First-principles data

With PBE, we obtain for Ag1 Cu1 In2 S2 Se2 in P-4, tetragonal an a of 5.862 Å, a cell length c of 11.74 Å, a ρ of 5.131 g/cm³, a ⟨dNN⟩ of 2.458 Å, a minimum distance from Se to its nearest neighbors of 2.478 Å and a maximum distance from Se to its first-shell neighbors of 2.644 Å. Calculations on Cr4 O5 in Cmcm, orthorhombic with PBE (remark: doubtful) yield a highest spin moment of any atom of 2.989 Bohr magnetons. With SevenNet-0 (machine-learned potential), we obtain for C1 N1 Ta4 in P31m, trigonal (-0.5% biaxial strain in the (0001) plane) a V/N of 13.8 Å³/atom. With r²SCAN, we obtain for Li2 Mg1 Sn1 in P4/mmm, tetragonal (remark: doubtful) a mean Fermi speed of 10.33 10⁵ m/s. With EAM (force field), we obtain for Co6 Pd1 in P-3m1, trigonal a V/N of 11.8 Å³/atom. Calculations on O9 Pb3 Ti2 Zr1 in Pmm2, orthorhombic (+2% biaxial strain in the (001) plane) with PBE (remark: doubtful) yield a reciprocal of the direction-averaged inverse hole effective mass of 0.583 mₑ. Calculations on Co3 Fe1 Mn1 Ni3 in P-4m2, tetragonal with SevenNet-0 (machine-learned potential) (remark: without LO-TO splitting) yield a highest phonon wavenumber at q = 0 (without LO–TO splitting) of 276 cm-1. Calculations on Pt1 Ta1 Te4 in P2/m, monoclinic with optB86b-vdW yield a density of states within about 0.2 eV of the Fermi energy of 0.603 states/eV per atom. With LDA, we obtain for ordered Ga0.5Al0.5P in R3m, rhombohedral (+1.2% biaxial strain in the (0001) plane) an elastic strain energy of 3.523 meV/atom and a mean in-plane stress σ∥ (positive = tensile) of 2.324 GPa. Calculations on C3 Hf1 V2 in C2/m, monoclinic with PBE yield a ρ of 8.541 g/cm³, a ⟨dNN⟩ of 2.128 Å, an a of 5.325 Å, a b-axis lattice constant of 9.221 Å, a cell length c of 5.316 Å and a β (conventional cell) of 109.5 degrees. Calculations on SrCaCr4O8 in Immm with PBE+U yield an a of 3.896 Å, a b-axis lattice constant of 8.167 Å and a cell length c of 11.92 Å. Calculations on SnSi3O8 in R3m with PBEsol yield an effective mass of electrons of 0.77 mₑ. Calculations on AlAsO4 in P3121 with LAK yield a calculated smallest direct gap of 5.053 eV. With PBEsol, we obtain for Mg4GeSnO8 in P2/m an incompressibility of 143 GPa. Calculations on Ag1 Al1 in R-3m, rhombohedral with SevenNet-0 (machine-learned potential) yield an incompressibility of 95 GPa. With PBE+D3(BJ), we obtain for InTe in P63/mmc (+1.6% uniaxial strain along [11-20]) (remark: without LO-TO splitting) a highest phonon wavenumber at q = 0 (without LO–TO splitting) of 201 cm-1.